According to DFT (PBE), KRh2P2(001) surface in I4/mmm has a surface energy γ of 0.31 J/m².

At the r2SCAN+rVV10 level, RuAsTe(010) surface in P2_1/c shows a surface energy γ of 1.37 J/m².